DFT results

cubic Co (space group Fm-3m), interstitial F, ferromagnetic, another low site, F next to 6 Co, 1.78 Å from the nearest ideal Co site
functional: RPBE
shortest F-Co interatomic distance: 2.05 Å